Calculated properties

A 2D form of tungsten rhenium telluride WReTe4 in P-1 (1 layer) was studied in rev-vdW-DF2, where its work function Φ equals 4.57 eV. A (010) slab of yttrium ruthenium silicide YRuSi in Pnma (8.6 Å film) was studied in r2SCAN+rVV10, where its density of states within about 0.2 eV of the Fermi energy equals 0.669 states/eV per atom.